First-principles data

- TiCl3 (titanium trichloride) (C2/c, no. 15), neutral Cl monovacancy (site 3 of 3), 32-atom host supercell: rMS-RPBEl net spin magnetisation per cell 9 μB, highest spin magnetic moment among all atomic sites 1.270 μB
- LaAsO4 (lanthanum arsenate) (I4_1/a, no. 88), Sn dopant on an As site, site fraction 1/4: r2SCAN+rVV10 net spin magnetisation per cell 1 μB, highest spin magnetic moment among all atomic sites 0.155 μB
- K2FeC4O4 (Fddd, no. 70), Rh dopant on a Fe site, site fraction 1/4: r2SCAN+rVV10 net spin magnetisation per cell 1 μB, highest spin magnetic moment among all atomic sites 0.053 μB
- fergusonite gadolinium tantalate (C2/c, no. 15), Li dopant on a Ta site, site fraction 1/4: DFT-r2SCAN net spin magnetisation per cell 24 μB, highest spin magnetic moment among all atomic sites 6.928 μB
- gahnite (zinc aluminate), Co dopant on a Zn site, site fraction 1/4: PBEsol+SOC net spin magnetisation per cell 2.999 μB, highest spin magnetic moment among all atomic sites 2.522 μB, largest magnitude of the atomic orbital moment μL 0.169 μB
- ZnO (F-43m), Fe substituting for Zn, 1 in 16: DFT-r2SCAN (remark: doubtful: the moment doesn't fit the electron count, so bands are partly filled on this k-mesh) net spin magnetisation per cell 4.441 μB, highest spin magnetic moment among all atomic sites 3.636 μB
- Cs2CdS2 (Ibam, no. 72), Ga dopant on a Cd site, site fraction 1/6: DFT-r2SCAN net spin magnetisation per cell 1 μB, highest spin magnetic moment among all atomic sites 0.235 μB
- MgS (magnesium sulfide) (Pmmn, no. 59), Bi dopant on a Mg site (site 2 of 2), site fraction 1/24: PBEsol+D3 net spin magnetisation per cell 1 μB, highest spin magnetic moment among all atomic sites 0.241 μB
- perovskite LaNiO3 (R-3c, no. 167), Be dopant on a Ni site, 12.5% Be substitution: DFT-HSE06 net spin magnetisation per cell 6 μB, highest spin magnetic moment among all atomic sites 1.537 μB
- Mg2ZnS3 (Cc, no. 9), Bi dopant on a Mg site (site 2 of 2), site fraction 1/12: r2SCAN+D4 net spin magnetisation per cell 1 μB, highest spin magnetic moment among all atomic sites 0.303 μB
- NbOBr3 (niobium oxytribromide) (P-42_1m, no. 113), Se dopant on a Br site (1-fold site), site fraction 1/24: rVV10 net spin magnetisation per cell 1 μB, highest spin magnetic moment among all atomic sites 0.524 μB
- Ag3MnP2O8 (P-1, no. 2), neutral Mn-on-P antisite defect, 42-atom host supercell: DFT-r2SCAN net spin magnetisation per cell 14 μB, highest spin magnetic moment among all atomic sites 3.492 μB
- Mg2Cd2S3Se (P3m1, no. 156), In dopant on a Cd site (next to 1 S and 3 Se), site fraction 1/8: DFT-PBEsol (remark: doubtful: the moment doesn't fit the electron count, so bands are partly filled on this k-mesh) net spin magnetisation per cell 0.727 μB, highest spin magnetic moment among all atomic sites 0.151 μB
- CrPd14Ga (P4/mmm, no. 123), neutral Pd monovacancy (site 3 of 5), 32-atom host supercell: DFT-r2SCAN (remark: doubtful) net spin magnetisation per cell 4.408 μB
- Mg2AgInSe4 (I-42m, no. 121), Au dopant on a Mg site, 10% Au substitution: PBEsol+D3 (remark: doubtful: the moment doesn't fit the electron count, so bands are partly filled on this k-mesh) net spin magnetisation per cell 0.892 μB, highest spin magnetic moment among all atomic sites 0.185 μB
- InGa4AlSb6 (P2), neutral Sb vacancy (next to 4 Ga), 24-atom cell: TM (remark: doubtful) net spin magnetisation per cell 0.243 μB, highest spin magnetic moment among all atomic sites 0.020 μB